Calculated properties

DD-r2SCAN predicts that a substitutional N impurity at the O site in baddeleyite-type hafnium oxide (O site with 3 Hf ligands, mean bond length 2.08 Å, net spin moment 0 μB when the charge is +3 and 1 μB when it is +2, metastable geometry at charge +2) (remark: one charge is never the lowest (negative U); a lower electronic state was found; such values missed their lab check) has a vertical emission energy if radiative (electron capture at charge +3) of 0.66 eV.